DFT results

Crystal & Theory & Remark & Theoretical Tauc band gap [eV] & Refractive index at 633 nm \\
\hline
amorphous Hf87Al13 oxynitride with 26% N & r2SCAN with HSE06's shift & a learned potential made the glass & 3.88 & 2.267 \\
melt-quenched amorphous Hf$_{19.6}$Si$_{5.5}$Nb$_{4.8}$Ta$_{2.3}$O$_{67.8}$ & r2SCAN with HSE06's shift & a learned potential made the glass & 4.49 & 2.029 \\